DFT results

- SnTa4C2As (P-6m2), neutral Sn-on-As antisite defect, 32 atoms per supercell: HSE06 density of states within about 0.4 eV of the Fermi level 0.327 states/eV per atom
- Pt9Fe2V (P4/mmm), neutral vanadium-on-Pt antisite defect (site 1 of 4), 48 atoms per supercell: PBEsol (remark: doubtful) density of states within about 0.4 eV of the Fermi level 1.065 states/eV per atom, spin polarisation near the Fermi level -26.86 %, net spin moment of the cell 36.12 μB, largest spin moment on one atom 3.318 μB
- Sc4Mg5Ca (P4/mmm): OFR2 density of states within about 0.4 eV of the Fermi level 1.009 states/eV per atom
- Mn4ZnN3 (P63/mmc), Cd substituting for Zn, 25% Cd: LDA density of states within about 0.4 eV of the Fermi level 0.755 states/eV per atom, spin polarisation near the Fermi level -2.88 %, net spin moment of the cell 42.22 μB, largest spin moment on one atom 2.738 μB
- PtLa6Se5 (C2/m), Zr dopant on a La site (site 1 of 2), 1 in every 18 substituted: r2SCAN density of states within about 0.4 eV of the Fermi level 0.587 states/eV per atom
- BiPdSe (P3m1), neutral missing Se atom, 27 atoms per supercell: rev-vdW-DF2 density of states within about 0.4 eV of the Fermi level 0.444 states/eV per atom
- Mo8VTiHf2 (P-4m2): PBEsol density of states within about 0.4 eV of the Fermi level 0.740 states/eV per atom, energy of mixing from TiV3Mo8 and Hf3TiMo8 in the P-4m2 structure 0.799 meV/atom
- Ti4ZnN2 (Cmcm), neutral Ti vacancy (14-fold site), 42-atom cell: r2SCAN density of states within about 0.4 eV of the Fermi level 0.494 states/eV per atom
- BaIr2Ga9 (P6/mmm), Ru substituting for Ir, 1 in 4: PBEsol density of states within about 0.4 eV of the Fermi level 0.208 states/eV per atom
- TaHf2S4Se2 (P3m1): HSE06 density of states within about 0.4 eV of the Fermi level 0.227 states/eV per atom
- TaPd9Ga2 (I4/mmm): HSE06 density of states within about 0.4 eV of the Fermi level 0.258 states/eV per atom
- cupric oxide (P42/mmc), Mn dopant on a Cu site, 1 in every 16 substituted: PBEsol (remark: doubtful: the cells may be in different spin or electronic states, so their differences needn't come from the stated change) density of states within about 0.4 eV of the Fermi level 0.572 states/eV per atom
- 312 MAX phase Hf3C2Sn, Bi dopant on a Sn site, 1 in every 6 substituted: PBEsol density of states within about 0.4 eV of the Fermi level 0.257 states/eV per atom
- MoNbSe2Te2 (P-6m2), Bi dopant on a Te site, 1 in every 8 substituted: SCAN (remark: doubtful: the cells may differ in a second way, such as a distortion that only some of them made, so their differences needn't come from the stated change) density of states within about 0.4 eV of the Fermi level 0.558 states/eV per atom
- AlTi2Sr3O9 (P-3m1), neutral missing O atom (next to 1 Al and 1 Ti), 45 atoms per supercell: r2SCAN density of states within about 0.4 eV of the Fermi level 0.261 states/eV per atom
- Y3Au2Ga (P4/mmm), neutral Y interstitial, 24-atom cell: HSE06 density of states within about 0.4 eV of the Fermi level 0.440 states/eV per atom
- PtTe2 (P-3m1), Nb substituting for Pt, 16.7% Nb: LDA (remark: doubtful: it relaxed to a cell whose proportions differ from the given one's by over 8%) density of states within about 0.4 eV of the Fermi level 0.410 states/eV per atom
- ordered Hf0.5Zr0.5S1.25Te0.75 (Pm): HSE06+D3(BJ) density of states within about 0.4 eV of the Fermi level 0.107 states/eV per atom
- Zn4NiY (P-6m2), Ga dopant on a Zn site (8-fold site), x_Ga = 12.5%: PBEsol density of states within about 0.4 eV of the Fermi level 0.485 states/eV per atom
- ordered MoVS1.5Te2.5 (P3m1), neutral missing Te atom (site 5 of 5), 36 atoms per supercell: rVV10 density of states within about 0.4 eV of the Fermi level 0.393 states/eV per atom, spin polarisation near the Fermi level -0.37 %, net spin moment of the cell 4.487 μB, largest spin moment on one atom 0.895 μB
- Ti6BSb2 (P-62m): PBEsol density of states within about 0.4 eV of the Fermi level 0.678 states/eV per atom
- beta1-AlCu3, Cr dopant on a Cu site (next to 4 Al and 4 Cu), 1 in every 24 substituted: r²SCAN+rVV10 density of states within about 0.4 eV of the Fermi level 0.282 states/eV per atom, spin polarisation near the Fermi level -6.88 %, largest spin moment on one atom 3.370 μB
- Au4Yb (C2/m): MS-B86bl density of states within about 0.4 eV of the Fermi level 0.307 states/eV per atom
- ordered ZrW0.5Mo0.5C2 (P2/m), neutral W-on-Mo antisite defect, 32 atoms per supercell: HISS density of states within about 0.4 eV of the Fermi level 0.223 states/eV per atom